Simulation summary

r2SCAN gives substitutional Si on the Pt sublattice paired with a single Pt vacancy in diplatinum silicide (Pt2Si) (I4/mmm, No. 139) (remark: not checked against measurements; a lower path may exist) a migration volume (in the basal plane) of 5.9 Å³, a Vineyard attempt frequency (in the basal plane) of 0.39 THz and a magnitude of the saddle's imaginary frequency (in the basal plane) of 1.8 THz.